Calculations on gaseous Ni(MeCp) (name: (methylcyclopentadienyl)nickel) with PBE0-D3(BJ)//ωB97X-D3(BJ) yield an IE_v of 6.51 eV.

Calculations on gaseous WMe4 (name: tetramethyltungsten) with B2GP-PLYP-D3(BJ)//ωB97X-D3(BJ) (remark: not checked against measurements) yield an IE_v of 6.80 eV, an adiabatic ionization energy of 6.54 eV, an EA_adiab of 0.13 eV and an anion vertical detachment energy of 0.75 eV.

Calculations on gaseous WO2(NH2) (name: amidodioxotungsten) with PBE0-D3(BJ)//ωB97X-D3(BJ) (remark: not checked against measurements) yield an IE_v of 9.29 eV, an adiabatic ionization energy of 8.64 eV, a vertical first electron affinity of 1.60 eV, an EA_adiab of 1.72 eV and an anion vertical detachment energy of 1.83 eV.

Calculations on gaseous OsOF2 (name: difluorooxoosmium) with PBE0-D3(BJ)//ωB97X-D3(BJ) (remark: not checked against measurements) yield an IE_v of 10.01 eV, an adiabatic ionization energy of 9.80 eV, a vertical first electron affinity of 1.71 eV, an EA_adiab of 2.27 eV and an anion vertical detachment energy of 2.98 eV.